With PBEsol + Landauer transport, we obtain for the 33.3° [111] asymmetric tilt grain boundary (-1 7 -6)/(-2 3 -1) in fcc Rh (remark: the same calculation in r2SCAN missed its lab check) a specific resistance of 0.491 fΩ m², an electron reflection coefficient R (mean), (-1 7 -6) side incidence of 52.9 %, an electron reflection coefficient R (mean), (-2 3 -1) side incidence of 53.2 % and an area-normalised Landauer conductance, G/A of 1.080 ×10¹⁵ S/m².
Calculations on the interface between Ta-terminated rocksalt TaN(111) and fcc Ir(111) (stack given from the bottom upwards, 3:4 matched surface cells, coherency strain up to 0.5%, azimuthal misorientation 30° between successive crystals' close-packed rows) with r2SCAN + Landauer transport (remark: this method missed its lab check on sharp joins of pure metals; an idealized interface) yield a specific resistance of 0.990 fΩ m², an average reflected fraction of electrons incident from the lower TaN crystal of 61.6 %, a mean reflection coefficient for electrons arriving from the top Ir layer of 65.8 % and an area-normalised Landauer conductance, G/A of 0.6440 ×10¹⁵ S/m².
Calculations on the Σ57 (774)[1-10] symmetric tilt grain boundary in bcc Ta with PBEsol + Landauer transport (remark: the same calculation in r2SCAN missed its lab check) yield a specific resistance of 0.618 fΩ m², a mean electron reflectivity of 52.1 % and an area-normalised Landauer conductance, G/A of 0.8431 ×10¹⁵ S/m².
With LAK + Landauer transport, we obtain for the Σ11 (110)/(-7 -7 12)[1-10] asymmetric tilt grain boundary in bcc Mo (remark: the same calculation in r2SCAN missed its lab check) a specific resistance of 1.15 fΩ m², an electron reflection coefficient R (mean), (110) side incidence of 55.7 %, an electron reflection coefficient R (mean), (-7 -7 12) side incidence of 57.4 % and an area-normalised Landauer conductance, G/A of 0.4924 ×10¹⁵ S/m².
Calculations on the bcc W(110) / L12 Al3Sc(111) junction (bottom → top, 12:3 surface cells, ε_max = 2.6%, close-packed rows ∥) with LAK + Landauer transport (remark: the same calculation in r2SCAN missed its lab check on sharp joins of pure metals; an idealized interface) yield a specific resistance of 2.92 fΩ m², a mean probability of electron backscattering into the lower W for incidence from that side of 68.1 %, an average electron reflection probability on incidence from the upper Al3Sc of 60.2 % and an area-normalised Landauer conductance, G/A of 0.2193 ×10¹⁵ S/m².
Calculations on the Σ51 (117)[1-10] symmetric tilt grain boundary in fcc Cu with PBEsol + Landauer transport (remark: the same calculation in r2SCAN missed its lab check) yield a specific resistance of 0.124 fΩ m², a mean electron reflectivity of 12.2 % and an area-normalised Landauer conductance, G/A of 0.9890 ×10¹⁵ S/m².
With PBEsol + Landauer transport, we obtain for the Σ59 (553)[1-10] symmetric tilt grain boundary in rock-salt TaC (remark: the same calculation in r2SCAN missed its lab check on pure metals' clean boundaries) a specific resistance of 1.22 fΩ m², a mean electron reflectivity of 58.0 % and an area-normalised Landauer conductance, G/A of 0.4741 ×10¹⁵ S/m².
With r2SCAN + Landauer transport, we obtain for the hcp Ru(0001) / 7 atomic planes of hcp Ti(0001) / hcp Ru(0001) junction (written from the bottom layer up, lattice-matched with 16:13:16 surface cells, strains up to 1.5%, close-packed rows misoriented by 14° at the lower interface and 14° at the upper) (remark: this method missed its lab check on sharp joins of pure metals; an idealized interface) a specific resistance of 2.71 fΩ m², a mean electron reflectivity of 82.0 % and an area-normalised Landauer conductance, G/A of 0.3023 ×10¹⁵ S/m².
Calculations on the (30-34)[1-210] symmetric tilt grain boundary in hcp Os with PBEsol + spin-orbit coupling + Landauer transport (remark: the same calculation in r2SCAN missed its lab check) yield a specific resistance of 0.684 fΩ m², a mean electron reflectivity of 47.8 % and an area-normalised Landauer conductance, G/A of 0.6980 ×10¹⁵ S/m².
Calculations on the Σ21 (4-21)[11-2] symmetric tilt grain boundary in fcc Au with PBEsol + Landauer transport (remark: the same calculation in r2SCAN missed its lab check) yield a specific resistance of 0.263 fΩ m², a mean electron reflectivity of 18.9 % and an area-normalised Landauer conductance, G/A of 0.7167 ×10¹⁵ S/m².
Calculations on the (312) twin boundary in C11b WSi2 with r2SCAN + Landauer transport (remark: this method missed its lab check on pure metals' clean boundaries; sensitive to the cell, as the crystal has few channels) yield a specific resistance of 5.41 fΩ m², a mean electron reflectivity of 43.0 % and an area-normalised Landauer conductance, G/A of 0.07957 ×10¹⁵ S/m².
With PBEsol + Landauer transport, we obtain for the Σ17 (410)[001] symmetric tilt grain boundary in rock-salt TiC (remark: the same calculation in r2SCAN missed its lab check on pure metals' clean boundaries) a specific resistance of 14.0 fΩ m², a mean electron reflectivity of 81.2 % and an area-normalised Landauer conductance, G/A of 0.05819 ×10¹⁵ S/m².
With PBEsol + Landauer transport, we obtain for the Σ5 (210)[001] symmetric tilt grain boundary in rock-salt HfN (remark: the same calculation in r2SCAN missed its lab check on pure metals' clean boundaries) a specific resistance of 0.898 fΩ m², a mean electron reflectivity of 50.4 % and an area-normalised Landauer conductance, G/A of 0.5605 ×10¹⁵ S/m².
Calculations on the asymmetric 44.4° grain boundary (1 -11 5)/(-1 -1 1) (Σ21) in fcc Al with PBEsol + Landauer transport (remark: the same calculation in r2SCAN missed its lab check) yield a specific resistance of 0.307 fΩ m², an electron reflection coefficient R (mean), (1 -11 5) side incidence of 31.9 %, an electron reflection coefficient R (mean), (-1 -1 1) side incidence of 30.7 % and an area-normalised Landauer conductance, G/A of 1.022 ×10¹⁵ S/m².
With LAK + Landauer transport, we obtain for the (113)[1-10] symmetric tilt grain boundary in C11b MoSi2 (remark: the same calculation in r2SCAN missed its lab check on pure metals' clean boundaries; sensitive to the cell, as the crystal has few channels; may not be converged) a specific resistance of 22.7 fΩ m², a mean electron reflectivity of 73.0 % and an area-normalised Landauer conductance, G/A of 0.03217 ×10¹⁵ S/m².
Calculations on the CsCl-type NiAl(110) / C (6.9 atoms/nm²) / CsCl-type NiAl(110) stack (stack order bottom → top, close-packed rows ∥) with r2SCAN + Landauer transport (remark: this method missed its lab check on sharp joins of pure metals; an idealized interface; a lower structure may exist) yield a specific resistance of 0.729 fΩ m², a mean electron reflectivity of 42.8 % and an area-normalised Landauer conductance, G/A of 0.5872 ×10¹⁵ S/m².
Calculations on the fcc Al(111) / L12 Al3Sc(111) junction (listed from the bottom up, matched at 4:1 surface cells, strained by up to 1.2%, close-packed rows parallel) with r2SCAN + Landauer transport (remark: this method missed its lab check on sharp joins of pure metals; an idealized interface) yield a specific resistance of 0.854 fΩ m², a mean probability of electron backscattering into the lower Al for incidence from that side of 65.6 %, an average electron reflection probability on incidence from the upper Al3Sc of 14.5 % and an area-normalised Landauer conductance, G/A of 0.4687 ×10¹⁵ S/m².
With LAK + Landauer transport, we obtain for the Rh2Si-terminated MnP-type RhSi(101) / 7 atomic planes of Ta-terminated rock-salt TaN(111) / Rh2Si-terminated MnP-type RhSi(101) junction (listed from the bottom up, matched at 4:12:4 surface cells, strained by up to 3.1%, each crystal's close-packed rows turned from the last one's by 11° then 11°, the two leads aligned) (remark: the same calculation in r2SCAN missed its lab check on sharp joins of pure metals; an idealized interface; a layer is distorted or partly rebuilt; sensitive to the cell, as the crystal has few channels) a specific resistance of 23.3 fΩ m², a mean electron reflectivity of 81.2 % and an area-normalised Landauer conductance, G/A of 0.03490 ×10¹⁵ S/m².
Calculations on the CsCl-type RuAl(110) / about 10 Å of melt-quenched Ti2ON / CsCl-type RuAl(110) junction (the lowest in energy of 3 small samples, listed from the bottom up, close-packed rows parallel) with PBEsol + Landauer transport (remark: the same calculation in r2SCAN missed its lab check on sharp joins of pure metals; a learned potential made the glass; the film is partly ordered) yield a specific resistance of 6.55 fΩ m², a mean electron reflectivity of 89.9 % and an area-normalised Landauer conductance, G/A of 0.1374 ×10¹⁵ S/m².
Calculations on the Σ83 (735)[11-2] symmetric tilt grain boundary in CsCl-type RhAl with LAK + Landauer transport (remark: the same calculation in r2SCAN missed its lab check on pure metals' clean boundaries) yield a specific resistance of 3.58 fΩ m², a mean electron reflectivity of 59.3 % and an area-normalised Landauer conductance, G/A of 0.1659 ×10¹⁵ S/m².
With LAK + Landauer transport, we obtain for the hcp Ru(0001) / I4/mmm Al4Ca(100) junction (stack given from the bottom upwards, 29:4 matched surface cells, coherency strain up to 2.2%, azimuthal misorientation 9° between successive crystals' close-packed rows) (remark: the same calculation in r2SCAN missed its lab check on sharp joins of pure metals; an idealized interface) a specific resistance of 2.78 fΩ m², a mean probability of electron backscattering into the lower Ru for incidence from that side of 86.0 %, an average electron reflection probability on incidence from the upper Al4Ca of 44.5 % and an area-normalised Landauer conductance, G/A of 0.2343 ×10¹⁵ S/m².
With PBEsol + Landauer transport, we obtain for the Σ21 (4-21)[11-2] symmetric tilt grain boundary in bcc W (remark: the same calculation in r2SCAN missed its lab check) a specific resistance of 1.37 fΩ m², a mean electron reflectivity of 56.0 % and an area-normalised Landauer conductance, G/A of 0.4095 ×10¹⁵ S/m².
With r2SCAN + Landauer transport, we obtain for the asymmetric 31° grain boundary (-5 -3 4)/(-3 2 1) in θ-CuAl2 (remark: this method missed its lab check on pure metals' clean boundaries) a specific resistance of 0.999 fΩ m², an electron reflection coefficient R (mean), (-5 -3 4) side incidence of 49.4 %, an electron reflection coefficient R (mean), (-3 2 1) side incidence of 47.8 % and an area-normalised Landauer conductance, G/A of 0.4866 ×10¹⁵ S/m².
Calculations on CsCl-structure IrAl(110) / 7-plane N-terminated rock-salt TaN(111) / CsCl-structure IrAl(110) (written from the bottom layer up, lattice-matched with 8:12:8 surface cells, strains up to 3.2%, close-packed rows misoriented by 7° at the lower interface and 7° at the upper) with PBEsol + Landauer transport (remark: the same calculation in r2SCAN missed its lab check on sharp joins of pure metals; an idealized interface; a layer is distorted or partly rebuilt; a lower structure may exist) yield a specific resistance of 14.6 fΩ m², a mean electron reflectivity of 81.9 % and an area-normalised Landauer conductance, G/A of 0.05608 ×10¹⁵ S/m².